Simulation summary

Crystal, System, Method, Remark, Reaction energy (from the separated reactants to the adsorbed products) [eV]
amorphous HfO2 with 6.7 OH per nm², "reaction Hf(NMe2)4 → HfC8H24N4(H)* (in which the surface's O-H bond parts, with what it took from the surface in brackets; Hf(NMe2)4 = tetrakis(dimethylamido)hafnium) at a full inhibitor layer of phenylphosphonic acid (bound by PhPO3H2 + OH* → PC6H5O3* + H* + H2O; 3.3 per nm²), less one molecule per cell,, 1.19 nm² cell", optB88-vdW//r2SCAN+rVV10, not checked against measurements; one patch of a glass that a learned potential made, -1.46